Calculated properties

H-decorated V_O near the interface of SiO$_{2}$ on relaxed (unstrained) Si$_{0.5}$Ge$_{0.5}$(001), 0.0 Å deep in a-SiO$_{2}$, measured from interface 1 | TASK (remark: one site in one model; a metastable level in HSE06; the same calculation in HSE06 missed its lab check) | thermodynamic charge-state transition energy (+1/0) from the valence band top of Si$_{0.5}$Ge$_{0.5}$ 0.38 eV